{"formula": "rock-salt PbSe", "case": "interstitial Na atom, under the most favourable growth conditions for the dopant, Δμ_Na = -1.21 eV relative to the elemental phase", "xc": "r2SCAN+rVV10 with HSE06 band edges", "remark": "a lower state may be missing; not checked against measurements", "formation energy with Fermi level at valence band top (charge +1) [eV]": 0.55, "formation energy with Fermi level in mid gap [eV]": 0.91}
{"formula": "ceria (CeO2)", "case": "interstitial P atom, under the most favourable growth conditions for the dopant, Δμ_P = -1.75 eV relative to the elemental phase", "xc": "r2SCAN with HSE06 band edges", "remark": "a lower state may be missing; an unsure finite-size correction; not checked against measurements", "formation energy with Fermi level at valence band top (charge +5) [eV]": -8.54, "formation energy with Fermi level in mid gap [eV]": 0.54}
{"formula": "B-Ta2O5", "case": "interstitial Co atom, under the most favourable growth conditions for the dopant, Δμ_Co = 0 eV relative to the elemental phase", "xc": "r2SCAN with HSE06 band edges", "remark": "a lower state may be missing; an unsure finite-size correction; not checked against measurements", "formation energy with Fermi level at valence band top (charge +5) [eV]": -9.06}
{"formula": "MgZn3Se4", "sg": "P-43m", "case": "interstitial Fe, an ordered alloy, in the growth that favours it most, with chemical potentials relative to the elements of 0 eV for Fe", "xc": "r2SCAN with HSE06 band edges", "remark": "a lower state may be missing; an unsure finite-size correction; not checked against measurements", "formation energy with Fermi level at valence band top (charge +3) [eV]": -0.43}
{"formula": "rhombohedral BaTiO3", "case": "Mo replacing Ti, under the most favourable growth conditions for the dopant, Δμ_Mo = 0 eV and Δμ_Ti = -3.87 eV relative to the elemental phases", "xc": "r2SCAN with HSE06 band edges", "remark": "a lower state may be missing; the defect may not keep this charge in a larger cell; not checked against measurements", "formation energy with Fermi level at valence band top (charge -2) [eV]": 7.98}
{"formula": "HfO2", "sg": "Pca21, no. 29", "case": "interstitial Mn atom, under the most favourable growth conditions for the dopant, Δμ_Mn = 0 eV relative to the elemental phase", "xc": "r2SCAN with HSE06 band edges", "remark": "a lower state may be missing; not checked against measurements", "formation energy with Fermi level at valence band top (charge -3) [eV]": 20.26, "formation energy with Fermi level in mid gap [eV]": 3.24}
{"formula": "GaAl3P4", "sg": "P-43m", "case": "Li on Al's site, an ordered alloy, in the growth that favours it most, with chemical potentials relative to the elements of -1.19 eV for Li and -1.38 eV for Al", "xc": "r2SCAN with HSE06 band edges + a polaron self-interaction correction", "remark": "not checked against measurements", "formation energy with Fermi level at valence band top (charge -1) [eV]": 3.36}
{"formula": "cubic Dy2O3", "case": "interstitial Cu atom, under the most favourable growth conditions for the dopant, Δμ_Cu = 0 eV relative to the elemental phase", "xc": "r2SCAN with HSE06 band edges", "remark": "a lower state may be missing; the guest's 4f shell is frozen; not checked against measurements", "formation energy with Fermi level at valence band top (charge +1) [eV]": -0.68}
{"formula": "zinc-blende InSb", "case": "Ir replacing In, under the most favourable growth conditions for the dopant, Δμ_Ir = -0.71 eV and Δμ_In = -0.12 eV relative to the elemental phases", "xc": "r2SCAN+rVV10 with HSE06 band edges", "remark": "an unsure finite-size correction; not checked against measurements", "formation energy with Fermi level at valence band top (charge +1) [eV]": 2.41, "formation energy with Fermi level at valence band top (charge 0) [eV]": 2.64, "formation energy with Fermi level at valence band top (charge -1) [eV]": 3.26, "formation energy with Fermi level at valence band top (charge -2) [eV]": 4.19, "formation energy with Fermi level in mid gap [eV]": 2.59}
{"formula": "GeAsSe", "sg": "Pnna, no. 52", "case": "interstitial O atom, atoms exchanged with reservoirs of the pure elements", "xc": "HSE06", "remark": "a lower state may be missing; the guest may have taken a host atom's site; not checked against measurements", "formation energy with Fermi level at valence band top (charge +2) [eV]": -1.62}
{"formula": "ferroelectric LiNbO3", "sg": "R3c", "case": "interstitial Ar, with the pure elements as reservoirs", "xc": "HSE06", "remark": "a lower state may be missing; not checked against measurements", "formation energy with Fermi level at valence band top (charge +3) [eV]": -0.80}
{"formula": "Mg3CdTe4", "sg": "P-43m", "case": "Bi on Cd's site, an ordered alloy, in the growth that favours it most, with chemical potentials relative to the elements of 0 eV for Bi and -0.59 eV for Cd", "xc": "r2SCAN+rVV10 with HSE06 band edges", "remark": "an unsure finite-size correction; not checked against measurements", "formation energy with Fermi level at valence band top (charge +3) [eV]": 0.34}
{"formula": "Si2CN4", "sg": "Aea2, no. 41", "case": "Be replacing C, at chemical potentials of -2.6 eV (Be) and 0 eV (C) with respect to the elemental reference phases", "xc": "r2SCAN with HSE06 band edges", "remark": "the host itself is unstable; the chemical potentials are unsure; not converged with the cell's size; an unsure finite-size correction; not checked against measurements", "formation energy with Fermi level at valence band top (charge +4) [eV]": 0.38, "formation energy with Fermi level at valence band top (charge +3) [eV]": 0.88}
{"formula": "sellaite (MgF2)", "case": "interstitial Ni atom, under the most favourable growth conditions for the dopant, Δμ_Ni = 0 eV relative to the elemental phase", "xc": "r2SCAN with HSE06 band edges", "remark": "a lower state may be missing; not checked against measurements", "formation energy with Fermi level at valence band top (charge +1) [eV]": -1.36, "formation energy with Fermi level at valence band top (charge 0) [eV]": 5.75, "formation energy with Fermi level at valence band top (charge -1) [eV]": 14.66, "formation energy with Fermi level at valence band top (charge -2) [eV]": 23.96}
{"formula": "ScAl7N8", "sg": "Cm", "case": "Sr on Sc's site, an ordered alloy, in the growth that favours it most, with chemical potentials relative to the elements of -0.75 eV for Sr and -3.33 eV for Sc", "xc": "r2SCAN with HSE06 band edges + a polaron self-interaction correction", "remark": "the host itself is unstable; the chemical potentials are unsure; not converged with the cell's size; not checked against measurements", "formation energy with Fermi level at valence band top (charge 0) [eV]": 3.41}
{"formula": "HfZrO4", "sg": "Cmmm, no. 65", "case": "Cu replacing Hf, under the most favourable growth conditions for the dopant, Δμ_Cu = -0.47 eV and Δμ_Hf = -9.21 eV relative to the elemental phases", "xc": "r2SCAN with HSE06 band edges", "remark": "not converged with the cell's size; the host itself is unstable; the chemical potentials are unsure; not checked against measurements", "formation energy with Fermi level at valence band top (charge 0) [eV]": 3.57}
{"formula": "MgZnSe2", "sg": "P-4m2", "case": "interstitial As, an ordered alloy, in the growth that favours it most, with chemical potentials relative to the elements of 0 eV for As", "xc": "r2SCAN+rVV10 with HSE06 band edges", "remark": "a lower state may be missing; not checked against measurements", "formation energy with Fermi level at valence band top (charge +1) [eV]": 1.32, "formation energy with Fermi level at valence band top (charge 0) [eV]": 2.87, "formation energy with Fermi level at valence band top (charge -1) [eV]": 4.85, "formation energy with Fermi level at valence band top (charge -2) [eV]": 8.59, "formation energy with Fermi level in mid gap [eV]": 2.79}
{"formula": "MgZnO2", "sg": "Pmc21", "case": "B on Zn's site, an ordered alloy, in the growth that favours it most, with chemical potentials relative to the elements of -2.01 eV for B and 0 eV for Zn", "xc": "r2SCAN with HSE06 band edges", "remark": "the host itself is unstable; the chemical potentials are unsure; not checked against measurements", "formation energy with Fermi level at valence band top (charge +1) [eV]": -1.55, "formation energy with Fermi level in mid gap [eV]": 0.38}